Calculated properties

According to HSE06, Sn2FeBa3O9 (P-3m1, #164) has a largest single-site spin moment (m_max) of 3.780 μ_B. According to HSE06, the neutral point defect Va_Sb (site 1 of 2) in Al8PAs5Sb2 (Cm, #8) (relative to the pure elements, supercell of 48 atoms) has a defect formation energy of 3.03 eV. According to AM05, the neutral point defect Va_Cd (site 2 of 7) in HgCd7Se7Te (Cm, #8) (relative to the pure elements, supercell of 32 atoms) (remark: doubtful: it includes the strain energy of another functional's geometry) has a defect formation energy of 3.22 eV. According to PBEsol, the neutral point defect Ta_Ru (site 2 of 3) in CuRu3Ta2Ti2 (R3m, #160) (relative to the pure elements, supercell of 32 atoms) (remark: doubtful) has a defect formation energy of 0.68 eV. At the EV93 level, the point defect Au_Mg in WZn2MgN4 (I-42m, #121) (1 out of 5) shows a total spin magnetic moment of the cell of 0.997 μ_B and a largest single-site spin moment (m_max) of 0.311 μ_B. At the HSE06 level, Ni2PtCo (I4/mmm, #139) shows a net magnetic moment μ of 1.04 μ_B/atom. According to HSE06, InAgSTe (010) (Cc, #9) (t_film = 13.0 Å) has a calculated bandgap of 1.85 eV. According to GW (G0W0 from PBEsol), a 2D sheet of AsSeCl (P21/m, #11) (1 monolayer) has a calculated bandgap of 2.39 eV. At the PBEsol level, the neutral point defect Va_O (site 3 of 4) in V2Al2O7 (C2/c, #15) (44-atom supercell) shows an average nearest-neighbor outward relaxation at the defect site of 0.365 Å and a max. displacement of host atoms of 0.762 Å. At the r2SCAN level, Hf3N2 (10-11) (R-3c, #167) (t_film = 9.1 Å) shows a mean nearest-neighbour distance of 2.160 Å, a height difference between the highest and lowest nuclei in the film of 8.175 Å and a shortest interatomic contact of 2.053 Å. At the N12 level, the point defect Mg_Ag (4-fold site) in Al4ZnAg3Sr2 (C222, #21) (1 out of 9) shows an average DOS within approximately ±0.4 eV of the Fermi level of 0.469 states/eV per atom. At the PBEsol level, Co2NbSc (P4/mmm, #123) shows an elastic constant C12 of 111.4 GPa, an elastic constant C13 of 118.1 GPa, an elastic constant C33 of 193.0 GPa, an elastic constant C44 of 51.00 GPa, a largest single-site spin moment (m_max) of 0.784 μ_B and a Poisson's ratio (Hill) of 0.365.